Compound  Case  Theory  Remark  Result
missing O atom near the interface of an Al2O3 film on GaN(0001)  0.8 Å into amorphous Al2O3 from interface 1 (Ga face, (0001), of GaN)  TASK  one site in one model; a lower structure may be missing; the same calculation in HSE06 missed its lab check  ε(+2/0) − E_VBM, GaN 1.64 eV
an N vacancy near the interface of SiO2 on GaN(1-100)  6.2 Å into the GaN from interface 2, at a site bonded to 4 Ga  HISS  one site in one model; a metastable level in HSE06; the same calculation in HSE06 missed its lab check  ε(+3/+2) − E_VBM, GaN 0.74 eV; ε(+2/+1) − E_VBM, GaN 0.73 eV
N vacancy near the interface of a Si3N4 layer on the polar faces of GaN  6.0 Å into the GaN from interface 2 (N-face (000-1) GaN against Si3N4), site bonded to 4 Ga  HISS  one site in one model; the same calculation in HSE06 missed its lab check  ε(+3/+1) − E_VBM, GaN 0.77 eV; ε(+1/0) − E_VBM, GaN 3.53 eV; ε(0/-1) − E_VBM, GaN 3.62 eV
N vacancy near the pseudomorphic Al0.5Ga0.5N/GaN(0001) interface  6.2 Å into the GaN from interface 2 (N-face (000-1) GaN against Al0.5Ga0.5N), site bonded to 4 Ga  TASK  one site in one model; the same calculation in HSE06 missed its lab check  ε(+1/0) − E_VBM, GaN 2.70 eV; ε(0/-1) − E_VBM, GaN 2.73 eV
N vacancy near the pseudomorphic Al0.25Ga0.75N/GaN(0001) interface  3.5 Å deep in Al0.25Ga0.75N, from interface 1 (Ga-polar (0001) GaN against Al0.25Ga0.75N), coordinated by 1 Al and 3 Ga  HISS  one site in one model; a metastable level in HSE06; the same calculation in HSE06 missed its lab check  ε(+3/+2) − E_VBM, GaN 1.14 eV; ε(+2/+1) − E_VBM, GaN 0.96 eV
Ga dangling bond (backed by three N) with added Cl near the interface of Al2SiO5 on GaN(0001)  at a depth of 0.8 Å in GaN, measured from interface 1 between its Ga face (0001) and Al2SiO5  TASK  one site in one model; a metastable level in HSE06; a lower structure may be missing; the passivant also bonds to other atoms; includes a wider rearrangement of the stack; the same calculation in HSE06 missed its lab check  ε(+2/+1) − E_VBM, GaN 0.30 eV
near-interface N-Ga3 dangling bond for HfO2 on GaN(0001)  at a depth of 1.3 Å in GaN, measured from interface 2 between its N face (000-1) and HfO2  HISS  one site in one model; a metastable level in HSE06; the defect moves or rebonds away from this site; the same calculation in HSE06 failed its lab check on Si and SiC  ε(+1/0) − E_VBM, GaN 1.72 eV